r²SCAN gives hexagonal ZrFeP [P-62m] a per-atom electron population of the occupied Zr(4d) states of 3.3, a centroid of the occupied Zr 4d PDOS (EF = 0) of -3.26 eV, a per-atom electron population of the occupied Fe(3d) states of 6.8, a centroid of the occupied Fe 3d PDOS (EF = 0) of -2.47 eV, a per-atom electron population of the occupied P(3p) states of 3.8 and a centroid of the occupied P 3p PDOS (EF = 0) of -5.02 eV.
r²SCAN gives monoclinic Sc4CSe2S [P2/m] a cell volume per atom of 17.7 A^3/atom.